According to r2SCAN+rVV10, La2ZnNiS5 [Pnma] has a largest atomic magnetic moment of 1.36 Bohr magnetons, a magnetization of 0.00 T and an energy change from FM to the most stable non-FM ordering of -34 meV per magnetic atom.
According to r2SCAN+rVV10, ZnPtS2 [P-4m2] has a volumetric mass density of 7.15 g cm⁻³, an energy relative to the most stable decomposition products of 33 meV atom⁻¹ and an E_coh per atom of 4.20 eV atom⁻¹.
According to r2SCAN+rVV10, RuO2(NO2)(NO3) [P-1] has a volumetric mass density of 3.08 g cm⁻³, an energy relative to the most stable decomposition products of 153 meV atom⁻¹ and an E_coh per atom of 3.99 eV atom⁻¹.
At the r²SCAN level, Mn4Fe5 [I4/mmm] shows a cell volume per atom of 12.8 Å³ per atom.
At the r2SCAN+rVV10 level, Ag2InAs [Amm2] shows a total magnetic moment per atom of 0.00 μB per atom.
According to HSE06, Cs5Ag5ZnAs4 [P2/m] has a theoretical smallest direct gap of 2.03 eV.
At the r²SCAN level, PtO [Pnma] shows a volumetric mass density of 14.43 g cm⁻³ and an E_coh per atom of 4.74 eV atom⁻¹. In experiments on PtO (tetragonal, P42/mmc), the density is 14.1 g/cm³ (298 K).
According to r²SCAN, TiMo2Mn2Ru4Zn2Sb [I4/mmm] has a volumetric mass density of 9.69 g cm⁻³, an E_coh per atom of 4.58 eV atom⁻¹ and a DOS at the Fermi level of 0.486 per eV per atom.
According to r²SCAN, Y2IrO5 [C2/c] has a theoretical energy gap of 0.18 eV.
According to r²SCAN, Ca3TbAlTi3O12(100) [Ia-3] has a surface formation energy of 1.23 J/m2.
At the r²SCAN level, W2RuSi3 [P2_12_12_1] shows a total magnetic moment per atom of 0.00 μB per atom.
According to r2SCAN+rVV10, VCr2CoAs3 [C2/m] has a total magnetic moment per atom of 0.57 μB per atom.
At the r²SCAN level, Cd2Sc2O5 [Cm] shows a cell volume per atom of 13.0 Å³ per atom.
According to DD-r2SCANH with spin-orbit coupling, Ag2Se (silver selenide) [C2/m] has an offset of the lowest direct gap above the band gap computed with DD-r²SCANH of 0.10 eV.
According to r2SCAN+U+rVV10, CoTa2O7 [P-1] has a volumetric mass density of 8.26 g cm⁻³ and an energy relative to the most stable decomposition products of 67 meV atom⁻¹.
According to r²SCAN, Tl2RaGeTe4 [P-42_1c] has a total magnetic moment per atom of 0.00 μB per atom.
According to r2SCAN+rVV10, Ag2BiXeF11 [C2/c] has an E_f of -1.47 eV atom⁻¹.
According to r2SCAN+U, Mg11CoMo12O48 [C2] has a cell volume per atom of 36.0 Å³ per atom.
At the HSE06 level, Hf3ReOs3Ir9 [Fm-3m] shows a theoretical energy gap of 0.00 eV.
At the r²SCAN level, the (100) surface of B2O3 [Cmc21] shows an ionisation energy of 8.84 eV.
According to r2SCAN+rVV10, BiGaO2(CO3) [Pnma] has a total magnetic moment per atom of 0.00 μB per atom.
At the r²SCAN level, Ba3FeWN5 [Cmc2_1] shows a total magnetic moment per atom of 0.00 μB per atom.
At the r2SCAN+U level, Tl2NiGeO5 [P2/m] (remark: the magnetic order is undecided) shows a total magnetic moment per atom of 0.00 μB per atom.
According to r2SCAN+U+rVV10, Fe14O21·3H2O [C2] has an energy change from FM to the most stable non-FM ordering of -256 meV per magnetic atom.